DFT results

Crystal & Space group & Theory & Remark & Highest zone-center phonon [cm-1] \\
\hline
cubic Hf$_{3}$N$_{4}$ & I$\bar{4}$3d & DFT-PBEsol & without LO-TO splitting & 686 \\